First-principles data

BaNi2Si (R3m) / HSE06 hybrid DFT / calculated band gap 0.00 eV
CrMo$_{3}$V$_{8}$ (C2/m, monoclinic) / HSEsol / calculated band gap 0.00 eV
LaRh$_{4}$Si$_{4}$Sm (Cmmm, orthorhombic), +0.5% biaxial strain in the (010) plane / HSE06 hybrid DFT / calculated band gap 0.00 eV
CaC2 (P-1) / HSE03 / calculated band gap 2.32 eV
LuCu6N8 (Fm-3m) / HSE06 hybrid DFT / calculated band gap 0.00 eV
chlorogermane (Cmc2$_{1}$, orthorhombic) / HSE06+D3 / calculated band gap 6.15 eV
C10H15N3O8 (P1) / DD-RSH-CAM / calculated band gap 8.15 eV
Sb$_{2}$Sc$_{3}$Te (P6$_{3}$/mmc, hexagonal), +2% uniaxial strain along [1-100], other dimensions held / DFT (PBEsol) / calculated band gap 0.00 eV
Tl2Ni3Se4 (Fmmm), +2.4% shear strain between [010] and [100] / r2SCAN meta-GGA / calculated band gap 0.26 eV
alpha-sodium monouranate / DD-r2SCANH+SOC / calculated band gap 4.84 eV
Se$_{6}$Sn$_{2}$Zr (P-31c, trigonal) / HSEsol / calculated band gap 0.67 eV
CdMnS$_{2}$ (Cm, monoclinic), +0.5% biaxial strain in the (100) plane / SCAN / calculated band gap 1.82 eV [experiment: unstrained Mn0.5Cd0.5S (alloy): optical gap = 2.24 eV (powder, direct-gap plot, (αhν)^2, diffuse reflectance Tauc plot)]